First-principles data

According to PBEsol + non-self-consistent spin-orbit coupling on rescaled r2SCAN geometries, an isolated [2-1-10] wire in vacuum, 0.58 nm in diameter, of hexagonal molybdenum phosphide (P-6m2) (6 atoms/cell, cell formula Mo₃P₃) (remark: functionals differ widely on its moments; its moments gain little, and may vanish with more k-points) has a DOS at E_F of 0.637 states/(eV atom).
At the RPBE on rescaled r2SCAN geometries level, a free-standing 0.44 nm thick (110) film of Au (Fm-3m) (3 atomic layers) shows a DOS at E_F of 0.353 states/(eV atom).
According to r2SCAN on PBEsol geometries, randomly distributed Lu vacancies in orthorhombic lutetium monosilicide (Cmcm) (Lu-site fraction 12%, overall site fraction 6.2/100) has a DOS at E_F of 0.43 states/(eV atom).
At the LDA on PBEsol geometries level, a random distribution of Si on the Ta sublattice of trigonal ditantalum nitride (P-3m1) (Ta-site fraction 18%, overall site fraction 12.1/100) (remark: the lattice partly rebuilt itself on relaxing; a cell changed shape, which a film might not allow) shows a DOS at E_F of 0.40 states/(eV atom).